Calculated properties

We ran RPBE on Cu_6/β-Mo₂N(001) (bare surface) (no chemical reaction with the support) (remark: the same calculation in r2SCAN+rVV10 missed its lab check; the heaped form may be barely stable, or a saddle; the flat form isn't level) and found that its energy of the heaped or upright form less the flat-lying form is 1.34 eV.

When RuF₅* on mixed Ru/Si-terminated RuSi(110) (CsCl structure) is calculated with rev-vdW-DF2 (remark: this method missed its lab check on binding energies; some starts fell apart, so it may be short-lived), the harmonic ΔG_ads at 200 °C, 10 Pa is -2.93 eV, the harmonic ΔG_ads at 300 °C, 10 Pa is -2.69 eV and the harmonic ΔG_ads at 400 °C, 10 Pa is -2.45 eV.

When an O atom (bonded to 2 In and 1 Ga; 3.42 Å from the defect) at interstitial H (charge +1; as a hydroxyl; nearest metals Zn at 2.4 Å, Zn at 2.6 Å, In at 2.7 Å, In at 2.9 Å and Zn at 3.0 Å) in amorphous phase of In-Ga-Zn-O with 5:1:6 cation stoichiometry is calculated with LAK on r2SCAN geometries (remark: such values missed their lab check; a learned potential made the glass), the C_Q(¹⁷O) is 4.68 MHz.

When the reaction TiCpCl3* + H* → TiCpCl2* + HCl* on Si-terminated C49-TiSi2(021) (axes a < c < b) is calculated with harmonic transition-state theory on rev-vdW-DF2 (remark: this method missed its lab check on barriers; only an estimate, as no saddle converged), the log10 of the forward rate constant in s⁻¹ at 200 °C, per site at unit coverages is 3.2, the log10 of the forward rate constant in s⁻¹ at 300 °C, per site at unit coverages is 4.9 and the log10 of the forward rate constant in s⁻¹ at 400 °C, per site at unit coverages is 6.1.

We ran ωB97M-V/SMD//B3LYP-D4 on the first intermediate in the aqueous cleavage of the Zr-O bond of Zr(OH)3-OZr(OH)3 (a cluster model of ZrO2) by H2O2 (keeping its O-O bond) (3 further explicit waters, etchant at 1 mol/L, a path on which the metal first binds the new group; at this point: with the bond whole and a new group other than water on the metal) and found that its Zr-O Wiberg bond order (bond to the leaving group) is 1.05, its central Zr atomic charge (IAO) is 1.77 e and its net atomic charge of the leaving O from IAO population analysis is -0.83 e.

When an isolated pair of neutral Ca and Ir atoms (lowest electronic state found, relative to the separate atoms) is calculated with scalar-relativistic PBE0 (remark: not checked against measurements), the E_int at R = 0.3 Å is 8762.3 eV, the E_int at R = 0.35 Å is 5871.9 eV, the E_int at R = 0.4 Å is 4039.8 eV, the E_int at R = 0.45 Å is 2840.8 eV, the E_int at R = 0.5 Å is 2047.9 eV and the E_int at R = 0.6 Å is 1135.8 eV.

We ran rev-vdW-DF2//PBE0-D3(BJ) on the gas-phase reaction Al2(CH3CH2CH2CH2)2(CH3)4 → 2 Al(CH3CH2CH2CH2)(CH3)2 (remark: not checked against measurements) and found that its enthalpy of dissociation at 298 K is 75.7 kJ mol⁻¹.

We ran B3LYP-D4/C-PCM with no outer waters on the aqueous [Zr(OH)₅(H₂O)]⁻ ion (distorted octahedron, spin multiplicity 1) and found that its length of the O–H bond to the most positive H atom is 0.971 Å, its vibrational ZPE is 219.8 kJ mol⁻¹ and its co-ordination number of the zirconium centre is 6.

When an isolated pair of neutral Ni and Ge atoms (lowest electronic state found, head-on collision, by centre-of-mass energy) is calculated with scalar-relativistic r2SCAN (remark: not checked against measurements), the internuclear separation at closest approach for E = 1 eV is 1.622 Å, the internuclear separation at closest approach for E = 3 eV is 1.551 Å, the internuclear separation at closest approach for E = 10 eV is 1.408 Å, the internuclear separation at closest approach for E = 30 eV is 1.219 Å, the internuclear separation at closest approach for E = 100 eV is 0.990 Å and the internuclear separation at closest approach for E = 300 eV is 0.778 Å.

When SO₂ precursor or reactant on a fluorinated monoclinic HfO₂(-111) surface with 18.3 fluorine atoms per nm² (non-dissociative adsorption, θ = 0.76 nm⁻²) is calculated with RPBE-D3//r2SCAN+rVV10 (remark: not checked against measurements; the surface is metastable, as it has a lower form; a bond of the surface opens), the binding energy to the surface (negative if bound) is -0.25 eV.

We ran r2SCAN+rVV10 on CoCp2 adsorbed on fluorinated α-Al2O3(0001), with 15.3 bridging F per nm² (non-dissociative adsorption, θ = 0.73 nm⁻²) and found that its minimum nonbonded H(ads)···F(surf) distance is 2.60 Å and its largest change in Co-C bond length on adsorption is 0.010 Å.

When Cl segregated to the Σ7 (21-30)[0001] symmetric tilt GB in hexagonal close-packed Ru (replacing Ru, 3.28 solute atoms per nm²) is calculated with r2SCAN + Landauer transport (remark: this method missed its lab check on pure metals' clean boundaries; the solute changed the boundary's structure), the change in specific resistance relative to the clean grain boundary is 0.416 fΩ m², the specific resistance is 0.992 fΩ m², the mean electron reflectance is 59.2 % and the conductance per area from the Landauer formula is 0.5970 ×10¹⁵ S/m².

When an O atom (bonded to 2 In and 1 Ga; 2.99 Å from the defect) at interstitial H (charge -1; as a hydroxyl; nearest metals Ga at 2.4 Å, Ga at 2.5 Å, Ga at 2.5 Å, Ga at 2.7 Å and In at 3.3 Å) in amorphous In-Ga-Zn oxide (In:Ga:Zn = 1:3:2) is calculated with HSE06 on r2SCAN geometries (remark: such values missed their lab check; a learned potential made the glass; it may ionize in a larger cell; metals trap two of the electrons, and in HSE06 such forms are almost never as stable as charge +1; the sign means little, as η is near 1), the C_Q(¹⁷O) is 5.14 MHz.

We ran r2SCAN on r2SCAN+rVV10 geometries on SiO₂(101) (α-cristobalite, 4.9 Si–CH₃ nm⁻²) and found that its electronic contribution to the out-of-plane dielectric constant at a thin slab's midplane is 2.2.

When the gas-phase dissociation Mo(PMe3) → Mo + PMe3 is calculated with PBE0-D3(BJ)//ωB97X-D3(BJ) (remark: not checked against measurements; a ground state's spin is unsure), the ΔE_diss(0 K) is 0.50 eV.

When a Zn atom (bonded to 3 O; 2.97 Å from the defect) at interstitial H (charge +1; as a hydroxyl; nearest metals Ga at 2.5 Å, In at 2.7 Å, Zn at 3.0 Å, In at 3.2 Å and Ga at 3.6 Å) in a-InGaZnO₄ model prepared by cooling at 270 K/ps is calculated with r2SCAN (remark: not checked against measurements; a learned potential made the glass; without the cell's charged background, about 0.2 eV higher per unit of positive charge; with the core hole its sign may differ), the initial-state zinc 1s core-electron binding energy minus its mean value in the film without defects is 0.35 eV and the initial-state Zn 1s core-level shift (CLS) from the same atom's binding energy in the pristine structure is -0.07 eV.

When interstitial hydrogen near the interface between GeO₂ and Ge(001) (6.3 Å into the Ge from interface 1, bonded to 2 Ge at charge +1, bonded to 1 Ge at charge -1) is calculated with HSE06 (remark: one site in one model; shallow levels aren't counted; its depth differs with its charge), the stable charge state q for E_F = E_V (Ge) is 1 e and the most stable charge state for a Fermi level at the Ge conduction-band edge is -1 e.

When ZnO (wurtzite), Li content 25% and Sc content 25% of cation sites (zero stress, one Zn₂₄Li₁₂Sc₁₂O₄₈ special quasirandom structure (SQS)) is calculated with r2SCAN+rVV10, the V per cation is 23.19 Å³, the ratio of lattice constants c/a is 1.364 and the mean u parameter is 0.4395.

We ran HSE06-D3//r2SCAN+rVV10 on GaMe3 adsorbed on hydroxylated hexagonal La2O3(0001), with 10.0 OH per nm² (coverage 0.83 per nm², intact) (remark: not checked against measurements; one of several forms of this termination; the surface is metastable, as it has a lower form; a bond of the surface opens) and found that its binding energy to the surface (negative if bound) is -1.79 eV.

We ran HSE06 on F on As's site in zinc-blende AlAs (F-43m) and found that its F–Al nearest-neighbour bond length for charge +2 is 1.92 Å, its off-center displacement of F (charge state +2) is 0.92 Å, its F–Al nearest-neighbour bond length for charge 0 is 1.87 Å and its off-center displacement of F (charge state 0) is 1.27 Å.

We ran rev-vdW-DF2 on solid Nb(C8H9S)5 (C8H9S has SMILES Cc1cccc(C)c1[S-]) (molecular solid, P-1, 2 f.u. per primitive cell) and found that its D_calc is 1.401 g/cm³.

When atomic Co adsorbed on Si-terminated CoSi2(111) precovered with 2.7 Co per nm² (surface cell area 1.12 nm²) is calculated with rev-vdW-DF2 (remark: this method missed its lab check on clean surfaces), the formation energy relative to Co(s) is 0.04 eV and the ΔΔE_ads vs. clean surface (positive = weaker binding) is 0.27 eV.

We ran PBE0-D3(BJ) on gaseous B(nPr)Cl2 and found that its d(B-C), centre to ligand is 1.555 Å, its d(B-Cl), centre to ligand is 1.754 Å, its IAO atomic charge at the B center is 0.24 e and its net atomic charge of the central boron atom by Bader partitioning is 2.02 e.

When the reaction H* + H* → H2(g) (recombinative desorption) at the two atoms of one dimer (Si-H and Si-H) on hydrogen-terminated Si(001)-2×1 surface, in-plane strain −1.5% (positive = tensile) (2.29 nm² surface cell) is calculated with ωB97M-V//r2SCAN+rVV10 with a CCSD(T) cluster correction (remark: r2SCAN+rVV10 missed its lab check on barriers), the energy barrier is 2.94 eV and the reverse barrier from the adsorbed products is 0.72 eV.